| Formula | Symmetry | System | Theory | Result |
|---|---|---|---|---|
| InO | I4/mmm | at 300 K | DFT-r2SCAN | frequency below which heat is carried in 100 nm grains (50%) 73 cm-1; frequency below which heat is carried in 100 nm grains (90%) 350 cm-1 |
| sodium triphosphate | C2/c, No. 15 | electron transport | HSE06+SOC | Seebeck coefficient at 900 K (doping 1e+18 per cm³) -549 μV/K; Seebeck coefficient at 900 K (doping 1e+19 per cm³) -352 μV/K; Seebeck coefficient at 900 K (doping 1e+20 per cm³) -166 μV/K |
| La₃Au₃Bi₄ | I4̄3d, No. 220 | - | r²SCAN and r²SCAN+rVV10 | electronic permittivity 28.4; ionic permittivity 5.37; refractive index 5.33; birefringence 0.000; reflectance below the gap 0.468; electronic polarisability 59.4 Å³ per formula unit |
| GdBO3 | C2/c | - | r²SCAN and HSE06 | highest polar longitudinal frequency 1186 cm-1 |